Simulation summary

cubic cobalt silicide (CoSi₂) (space group Fm3̄m), cleavage through a sheet of W on Co sites in the (111) plane, fluorite-type structure, 2.05 W per nm² (1 per 4 primitive surface cells), charge-neutral cell, cleaved between atomic planes 1.53 Å apart, Si-terminated on both sides, W on the relaxed surface after cleavage; r2SCAN meta-GGA; E_vac − E_F (of the face with W) 4.94 eV